crystal  symmetry  theory  result
orthorhombic Hf6NbCr2In3  #65  r²SCAN  mass per unit volume 11.37 g/cm³; average nearest-neighbor distance ⟨d_NN⟩ 2.858 Å; unit cell dimension a 4.811 Å; unit-cell edge length b 14.43 Å; lattice constant c 6.785 Å; average distance between Cr and its 8 nearest neighbours 2.819 Å
Mg3ZnSi2O8  Cm  PBEsol  E_form -2.51 eV atom⁻¹
tetragonal Li3InAl2S6  #82  r²SCAN  volume 20.8 A^3/atom
tetragonal Co2TaSi2  #139  LDA  E_form -0.61 eV atom⁻¹